Simulation summary

Calculations on orthorhombic Na4TiP2O9 [Cmme] with PBEsol yield a unit-cell edge length a of 7.018 Å, a unit-cell edge length b of 15.55 Å, a lattice constant c of 7.607 Å, a ρ of 2.766 g/cm^3, an average nearest-neighbour interatomic distance of 1.777 Å and a shortest bond length from P to its first coordination sphere of 1.524 Å.

Calculations on tetragonal KScSn2O6 [P4/mmm] with PBEsol yield a formation energy per atom of -1.94 eV atom⁻¹.

With LDA, we obtain for trigonal Nb4Se5Te3 [P3m1] (remark: doubtful) a DOS near E_F (about ±0.4 eV) of 0.766 states/eV per atom.

With PET-OMat-S (machine-learned potential), we obtain for Ni5CuSn6 [P-3m1] a formation energy per atom of -0.21 eV atom⁻¹.